reaction Rh(EtCp)(cod)* + O* → Rh(cyclo[CCH2CH2CHCHCH2CH2CH])(EtCp)* + OH* on Rh(100), cod: 1,5-cyclooctadiene
functional: RPBE//rev-vdW-DF2
remark: an adsorbed state has a lower form, perhaps behind a barrier
barrier height from the separately adsorbed reactants: 1.23 eV

the reaction CH3C* + O* → CH2C* + OH* on Ir(100)
functional: r²SCAN+rVV10//rev-vdW-DF2
remark: the same calculation in rev-vdW-DF2 missed its lab check
barrier height from the separately adsorbed reactants: 0.96 eV